First-principles data

La2AlTe (Cmcm) / Boltzmann equation in r2SCAN (remark: without scattering by electrons or spins; metallic, and in good metals electrons carry most of the heat; the lattice part leaves out scattering by electrons, so may be too high) / ratio of maximum to minimum directional lattice thermal conductivity at 300 K from the Boltzmann transport equation with the r2SCAN functional: 3.49 / lattice thermal conductivity along the least conductive direction at 300 K (BTE, r2SCAN): 2.89 W/m-K / orientationally averaged κ<sub>lat</sub> at 300 K from r2SCAN: 7.48 W/m-K
Sc6Al2N (Fm-3m) / DFT-PBEsol / mean atomic volume: 19 Å³/atom
AgAlTe2 (I-42d) / Boltzmann equation in r2SCAN / proportion of κ<sub>L</sub> due to wave-like phonon tunnelling at 300 K (Boltzmann equation, r2SCAN): 4.89 % / ratio of maximum to minimum directional lattice thermal conductivity at 300 K from the Boltzmann transport equation with the r2SCAN functional: 1.05 / lattice thermal conductivity along the least conductive direction at 300 K (BTE, r2SCAN): 1.59 W/m-K / average relative linewidth ⟨Γ/ω⟩ at 300 K from the r2SCAN phonon Boltzmann equation: 2.55 % / orientationally averaged κ<sub>lat</sub> at 300 K from r2SCAN: 1.64 W/m-K
Fe<sub>3</sub>NiAs<sub>4</sub> (Pm), element: Fe / r2SCAN, calibrated / ⁵⁷Fe isomer shift: 0.48 mm/s